First-principles data

r2SCAN+rVV10 gives Sr2TiSnO6 (I4/m) a computed band gap of 3.54 eV.